{"compound": "O vacancy close to the GaN(1-100)/SiO2 interface", "system": "5.4 Å into the amorphous SiO2 from interface 1, at a site bonded to 2 Si", "method": "HISS", "remark": "one site in one model; shallow levels aren't counted", "equilibrium charge state with E_F = E_VBM of GaN [e]": 2, "stable charge q at the GaN conduction-band edge Fermi level position [e]": 0.00}
{"compound": "β-Ga2O3", "system": "Be replacing Ga paired with Sn replacing Ga, charge +1, spin 1/2, on the Ga site with 4 O at a mean 1.84 Å and the Ga site with 6 O at a mean 2.00 Å, about Cs symmetry, nucleus: O with 1 Be at 1.95 Å and 2 Ga at 2.10 Å, with the most spin", "method": "r²SCAN on HSE06 geometries", "electric quadrupole interaction constant eQV_zz/h of O-17 [MHz]": -12.8, "spin density integrated over the atom's Voronoi cell [electrons]": 0.842}
{"compound": "ZnInGaO4", "space_group": "R3m", "system": "P on In's site, ordered model, charge +2, no free-carrier scattering, 1e20 defects/cm³", "method": "r²SCAN + T-matrix and Boltzmann transport", "remark": "this method missed its lab check on dopants that give free carriers; the defect's scattering is probably a little low; the real, disordered material conducts heat much less well", "mean defect-induced phonon scattering rate at 0.5 THz [ns⁻¹]": 0.042, "mean defect-induced phonon scattering rate at 1 THz [ns⁻¹]": 0.70, "mean defect-induced phonon scattering rate at 1.5 THz [ns⁻¹]": 3.5, "mean defect-induced phonon scattering rate at 2 THz [ns⁻¹]": 13}
{"compound": "parallel bilayer of CdI2-type ZnBr2 on ZrS2 midway between AbC AbC and AbC BcA stacking", "system": "sites lettered from the bottom, anions in capitals, strained to a common lattice", "method": "rev-vdW-DF2", "remark": "not checked against measurements; sensitive to the choice of valence shells", "E − E(AbC AbC) [meV per unit cell]": 17.36, "interlayer distance between facing atomic planes [angstrom]": 3.218}
{"compound": "wurtzite GaN", "space_group": "P63mc, No. 186", "system": "Cd replacing Ga paired with the F interstitial, in its lowest form at each charge", "method": "HSE06", "remark": "the pair may not be bound; not checked against measurements", "lowest principal value of the force dipole tensor at defect charge q = -2, Fermi level at the top of the valence band (positive when it dilates the crystal) [eV]": 19.6, "median eigenvalue of P_ij for q = -2 and E_F = E_v (positive = lattice expansion) [eV]": 20.8, "largest principal elastic dipole component, q = -2, Fermi level referenced to and set at the VBM (positive sign for lattice dilation) [eV]": 23.2}
{"compound": "alpha-cristobalite SiO2 (101) surface carrying 4.9 × 10¹⁴ single silanols/cm²", "system": "band of the Si-O stretch of OH bonded to Al and Si (mixed with the Al-O stretch of OH bonded to Al; one mode per cell) at the reacting site after the step Al-O-H* + Hf(NMe2)4 → Al-O-Hf(NMe2)3* + HNMe2 (earlier: AlMe3 monomer binds at O-H and loses Me as CH4, then H2O replaces the grafted group's Me with OH, releasing CH4 (twice)), 1.6 nm² cell", "method": "r²SCAN+rVV10", "remark": "the product may have lower forms; less sure, as it couples to atoms that were held", "contribution of the assigned motion to the band [%]": 65}
{"compound": "cubic In2O3", "system": "Ge replacing In paired with Mg replacing In, charge +1, spin 1/2, on the In site with 6 O at a mean 2.18 Å and the In site with 6 O at a mean 2.19 Å, about C1 symmetry, nucleus: In with 6 O at 2.16 to 2.32 Å, 2.32 Å from the atom with the most spin", "method": "r²SCAN on HSE06 geometries", "remark": "a lower, rearranged state exists", "e²Qq/h of ¹¹⁵In [MHz]": 162, "spin density integrated over the atom's Voronoi cell [electrons]": -0.005}
{"compound": "AlN(10-10), with one F on each top Al and one H on each top N", "system": "etch step *NH + HCl(g) → Cl (on 1 Al) + *NH-H (HCl splitting its H-Cl bond), 0.93 nm² cell", "method": "r²SCAN+rVV10", "remark": "charges from the smooth valence density", "summed Bader partial charge of the atoms supplied by the gas (transition state) [e]": -0.22}
{"compound": "zircon-type HfO4Si", "system": "Fe replacing Hf, charge -2, spin 2, about D2d symmetry, nucleus: Fe with 8 O at 2.16 to 2.39 Å, part of the defect and with the most spin", "method": "HSE06", "spin density integrated over the atom's Voronoi cell [electrons]": 3.769, "atomic s spin population ρ_s (PAW sphere) [electrons]": 0.013, "PAW-sphere p spin population of the atom [electrons]": 0.012, "N_d↑ − N_d↓ in the atom's PAW sphere [electrons]": 3.700}
{"compound": "adsorbate-free Si(001)-(2×1)", "system": "reaction SiH2Cl2(g) → SiHCl2* + H* (dissociative adsorption) at neighbouring atoms of two dimers in one row (bare Si and bare Si), 2.36 nm² cell", "method": "RPBE//r²SCAN+rVV10", "remark": "not checked against measurements", "energy of adsorption before reaction, with negative values for bound states [eV]": 0.27}
{"compound": "OZn", "space_group": "P63mc, No. 186", "system": "wurtzite structure, in uniaxial strain normal to (10-10), lateral lattice held", "method": "RPBE", "true stress at 14.2% tensile strain [GPa]": 17.8, "true stress at 14.6% tensile strain [GPa]": 17.7, "true stress at 15% tensile strain [GPa]": 17.1}
{"compound": "CHCCHCC adsorbed on the Al/Ru termination of RuAl(110)", "method": "r²SCAN+rVV10//rev-vdW-DF2", "remark": "the same calculation in rev-vdW-DF2 missed its lab check; the slab's lower magnetic state isn't used", "ΔE_form (ref. CH4(g) and H2(g)) [eV]": 6.29}
{"compound": "wurtzite GaN alloyed with Li and Ti at 2.08% and 4.17% of the cation sites, respectively", "system": "stress-free, one quasi-random Ga45Ti2LiN48 cell", "method": "HSE06 on r²SCAN+rVV10 geometries", "remark": "this method missed its lab check", "calculated band gap (counting any defect levels) [eV]": 2.91}
{"compound": "Rh at the coincidence interface of Cu(111) with N-terminated TiN(111)", "system": "one solute atom per 0.66 nm², matched at 4:3 surface cells, rotated by 30°, TiN strained by -2.4% and -2.4%", "method": "r2SCAN", "remark": "not checked against measurements; an idealized interface, with no sites tried inside the TiN", "segregation energy at the most stable site, relative to a substitutional site in bulk Cu (negative = favorable segregation) [eV]": 0.02}
{"compound": "aqueous-phase hydrolysis of the Si-O linkage by water in the SiF3-OSi(OH)3 cluster representing SiO2", "system": "1 further explicit water, in pure water, associative path", "method": "ωB97M-V/SMD//B3LYP-D4", "remark": "this method missed its lab check; the vibrations don't confirm a saddle", "Gibbs free energy barrier at 25 °C (largest rise from the reactants or any preceding minimum) [kJ/mol]": 49.4, "log10 of the Eyring rate constant per bond (s⁻¹) in pure water at 25 °C": 4.1}
{"compound": "rutile O2Ti", "space_group": "P42/mnm, No. 136", "system": "F replacing O paired with F replacing O, charge +1, spin 1/2, about C1 symmetry, nucleus: Ti with 6 O at 1.86 to 2.03 Å, 2.87 Å from the atom with the most spin", "method": "DD-PBE0 on HSE06 geometries", "remark": "not checked against measurements; this charge is never the stable one", "e²qQ/h of ⁴⁷Ti [MHz]": 24.4}
{"compound": "amorphous In-Ga-Zn oxide (In:Ga:Zn = 1:2:1)", "system": "H atom (neighbours Ga at 1.58 Å (which has 4 O), Ga at 2.20 Å (4 O); nearest O at 2.39 and 2.66 Å) at an O vacancy with one H 3.5 Å away (charge -1; as H on metal; the missing O was bonded to 1 In and 2 Ga; the metals nearest to the vacant site are In at 1.5 Å, Ga at 1.7 Å, In at 2.6 Å, Ga at 2.9 Å and Ga at 3.2 Å)", "method": "LAK on r²SCAN geometries", "remark": "such values missed their lab check, which had only other elements; a learned potential made the glass; metals trap two of the electrons, and in HSE06 such forms are almost never as stable as charge +1", "²H quadrupolar coupling constant (C_Q) [MHz]": 0.082, "electric field gradient asymmetry parameter": 0.05}
{"compound": "diffusion of the pair of substitutional As and a vacancy on Si sites along the (110) twin boundary in MnP-type NiSi", "method": "PBEsol", "remark": "not checked against measurements", "migration energy along [001] [eV]": 2.01, "migration energy along [1-10] [eV]": 2.01, "migration barrier along the easiest direction, referenced to bulk [eV]": 0.42, "migration barrier in the easiest direction minus the bulk's, plus the segregation energy [eV]": -0.37}
{"compound": "ordered In0.25Al0.75As", "space_group": "P-43m, No. 215", "system": "Ta replacing Al, an ordered alloy, with the pure elements as reservoirs", "method": "r²SCAN with HSE06 band edges", "remark": "not checked against measurements", "defect formation energy E^f for a mid-gap Fermi level [eV]": 2.65, "stable charge state q at midgap E_F [e]": 0.00}
{"compound": "SiOₓ (amorphous, x = 1.5, cell formula Si44O66)", "system": "one He atom, at one cell's lowest site, centred 3.1 Å from the nearest atom of the undisturbed glass, closest contact He to O 3.11 Å", "method": "PBE0-D3(BJ) on r²SCAN+rVV10 geometries", "remark": "not checked against measurements; the glass is a bond-switching model", "solution energy E_sol (gas-phase reference, negative = bound) [eV]": -0.05}
{"compound": "amorphous Ga-Zn oxide (Ga:Zn = 1:1)", "system": "Ga atom (bonded to 4 O at 1.84 to 1.87 Å) (the higher in coupling of 2 such), defect-free, quenched sample 6", "method": "LAK on r²SCAN geometries", "remark": "such values missed their lab check; a learned potential made the glass", "gallium-71 quadrupolar coupling C_Q [MHz]": -4.3}
{"compound": "CTi", "space_group": "Fm-3m, No. 225", "system": "O interstitial, most stable site, O takes a site of C and pushes that atom out, O next to 6 Ti and 1 C, host C displaced off the lattice sites", "method": "r2SCAN", "ħω_min of the three O normal modes (frozen host) [meV]": 49, "second-lowest of the three local vibrational mode energies of O (host atoms fixed) [meV]": 49, "ħω_max of the three O modes (fixed host) [meV]": 56}
{"compound": "reaction Co(acac)3* → Co(acac)2* + acac* on Si-terminated CoSi2(111) precovered with 4.0 Si per nm²", "system": "1.49 nm² cell, acac: acetylacetonate", "method": "harmonic transition-state theory on r²SCAN+rVV10//rev-vdW-DF2", "remark": "the same calculation in rev-vdW-DF2 missed its lab check on clean surfaces' barriers; DFT didn't follow the whole path", "log10(k_f/s⁻¹) at 200 °C": 8.5, "log10(k_f/s⁻¹) at 300 °C": 9.1, "log10(k_f/s⁻¹) at 400 °C": 9.6, "log10 of the reactive sticking coefficient at 300 °C": 0.0}
{"compound": "polar Pca2₁ phase of Hf0.5Zr0.5O2 with 3.12 cat.% La and H on 1.56% of anion sites", "system": "stress-free, one quasi-random Zr16Hf15LaO63H cell, uniform polarization reversal with oxygen crossing the cation planes, through Pbcm", "method": "r²SCAN+rVV10", "remark": "this method missed its lab check; real films switch at far lower fields", "homogeneous-switching coercive field from the path's steepest slope, forward [MV/cm]": 15.7, "ideal coercive field from the steepest point of the switching energy profile, backward [MV/cm]": 15.6}
{"compound": "amorphous Ga-Zn oxide (Ga:Zn = 2:1)", "system": "O atom (bonded to 3 Ga; 3.39 Å from the defect) at an O vacancy holding one H (charge +1; as H on metal; the missing O was bonded to 3 Ga; nearest metals Ga at 1.8 Å, Ga at 1.9 Å, Ga at 2.9 Å, Ga at 3.5 Å and Zn at 3.5 Å)", "method": "HSE06 on r²SCAN geometries", "remark": "such values missed their lab check; a learned potential made the glass", "¹⁷O quadrupolar coupling constant C_Q [MHz]": 3.25}
{"compound": "freestanding (101)-oriented nonpolar Pbcn Hf0.5Zr0.5O2 thin film with a thickness of 8 cation layers", "system": "indexed on a 4.9 × 5.7 × 5.2 Å cell, Hf and Zr in alternate planes, bare", "method": "r²SCAN+rVV10", "remark": "this method missed its lab check; it may have no barrier to the lower form; only metastable", "Δd_1,2/d_bulk (cation layers counted from the higher-vacuum-level face) [%]": -52.3, "Δd_2,3/d_bulk (cation layers counted from the higher-vacuum-level face) [%]": 23.6, "Δd_3,4/d_bulk (cation layers counted from the higher-vacuum-level face) [%]": -7.7, "Δd_5,6/d_bulk (cation layers counted from the higher-vacuum-level face) [%]": -10.3}
{"compound": "Nb2N", "space_group": "P-31m", "system": "Be on N's site, the lowest of the inequivalent sites", "method": "RPBE on r²SCAN geometries", "remark": "not checked against measurements", "solution energy of Be relative to bulk Be and N2 [eV]": 3.33}
{"compound": "bare Ni(111)", "system": "ordered monolayer of the carboxylic acid C7H5F9O2 (R-COOH → RCOO* + ½ H2, R = 1H,1H,2H,2H-perfluorohexyl), 3.21 molecules per nm², 1 per cell", "method": "BEEF-vdW on rev-vdW-DF2 geometries", "remark": "not checked against measurements; uncertain by about 0.2 μB", "FM slab spin moment difference, coated minus uncoated [μB per molecule]": 0.2}
{"compound": "polar orthorhombic (Pca21) Hf0.5Zr0.5O2 with Ba on 6.25% of the cation sites and compensating vacancies on 3.12% of the O sites", "system": "clamped to the polar phase's (111) plane at -2% biaxial strain, in its own lowest orientation, one quasi-random Hf15Zr15Ba2O62 cell", "method": "HSE06 on r²SCAN+rVV10 geometries", "remark": "not checked against measurements", "shift of the highest occupied level from its position in the polar Pca2_1 film, using anion alignment [eV]": 0.00, "conduction band minimum relative to that of the polar Pca21 film (aligned at the anions) [eV]": 0.00}
{"compound": "interstitial oxygen close to the interface between Al2SiO5 and GaN(0001)", "system": "1.3 Å into the GaN from interface 2, the N face, (000-1), of GaN against Al2SiO5, bonded to 4 Ga at charge +2, bonded to 3 Ga at charge -2", "method": "HSE06", "remark": "one site in one model", "total spin moment in charge state +1 [μB]": 1, "shortest bond distance from the O atom, to a neighbouring N, charge state +1 [angstrom]": 1.351, "intrinsic atomic orbital charge, O atom, q = +1 [e]": -0.41, "highest Hirshfeld atomic spin density, on N, q = +1 [μB]": 0.64}
{"compound": "substitutional lithium on an zirconium site in a-Ru50Zr50", "system": "mean over sites", "method": "PBEsol on r²SCAN geometries", "remark": "not checked against measurements; a learned potential made the glass; only 1 site gave a value", "ΔE_sub, reference: bulk Li, bulk Zr [eV]": 1.74}
{"compound": "β-N4Si3", "system": "C replacing N paired with a N-site vacancy, on the N site with 3 Si neighbours at a mean 1.73 Å and the N site with 3 Si neighbours at a mean 1.74 Å, net spin 1 μB at charge +1 and 0 μB at charge 0, in a metastable form at charge +1", "method": "DD-r²SCAN", "remark": "one charge is never the lowest (negative U); one vibration describes it poorly; such values missed their lab check", "Huang–Rhys factor S for relaxation in charge state +1 from the geometry of charge state 0": 32, "effective phonon energy ħΩ in charge state +1, along the +1/0 configuration coordinate [meV]": 27, "Huang–Rhys factor S for relaxation in charge state 0 from the geometry of charge state +1": 35, "effective phonon energy ħΩ in charge state 0, along the +1/0 configuration coordinate [meV]": 27, "photoluminescence linewidth at 0 K for recombination of a conduction-band electron with the defect in charge state +1 [eV]": 0.47}